When Cr substituting for Fe in NbFeB4 [P6/mmm] (1 in 4) is calculated with DFT-HSE06 (remark: doubtful: it includes the strain energy of another functional's geometry), the substitution energy E_sub is -2.5 eV.

When F incorporated on the O sublattice (F_O) (site 2 of 2) in NaFeO2 [Pc] (1 in 16) is calculated with DFT-HSE06, the computed widest band gap in the vicinity of the Fermi level is 2.738 eV, the computed highest occupied to lowest unoccupied eigenvalue gap is 2.738 eV, the total spin magnetic moment of the cell is 1 μB and the maximum atom-resolved spin moment is 3.889 μB.

When P incorporated on the As sublattice (P_As) in CuGeAsS [R3m] (6.25% P) is calculated with HISS, the density of states N(E) averaged over approximately EF ± 0.4 eV is 0.005 states/eV per atom.

When a (110) film of Zr8Sn (about 14 Å thick ({100} on the underlying cubic axes), with Ti for the outermost Zr) is calculated with HSEsol, the computed band gap is 0.0 eV.

When As incorporated on the Ir sublattice (As_Ir) in VIr3 [Pm-3m] (16.7% As) is calculated with PBEsol+DMFT, the largest paramagnetic-state d-shell local moment at long times is 0.615 μB and the instantaneous d-shell moment (maximum over sites) is 1.900 μB.

We ran DFT-r2SCAN on a (100)-oriented surface of Sc2Ti2Ge2N [I4/mmm] (8.0 Å film) and found that its surface formation energy is 1.7 J/m2.

We ran LAK on the (001) surface of Na3Ca2BiO6 [Fddd] (5.0 Å film) and found that its E_vac − E_CBM is 2.2 eV.

We ran rVV10 on P incorporated on the Te sublattice (P_Te) in UAsTe [P4/nmm] (1 in 8) and found that its density of states N(E) averaged over approximately EF ± 0.4 eV is 1.577 states/eV per atom, its spin polarization ratio near the Fermi energy is 79.34 %, its total spin magnetic moment of the cell is 17.83 μB and its maximum atom-resolved spin moment is 2.098 μB.